rev-vdW-DF2 run on TaMoSe4 [Pm] finished: average nearest-neighbor distance at the 3-coordinate Se site = 2.572 Å
PBE+D3(BJ) run on HfNbSn₂Se₈ [No. 8] finished: average nearest-neighbor distance at the 3-coordinate Se site = 2.696 Å